LiScO2 [I4_1/amd, tetragonal], neutral vacancy on the oxygen sublattice (V(O)), relative to the pure elements, supercell of 32 atoms by DFT-PBEsol -> formation energy 6.86 eV
Ge2Si2C [R3m, rhombohedral] by PET-MAD-S 1.6 (machine-learned potential) -> bulk modulus 98 GPa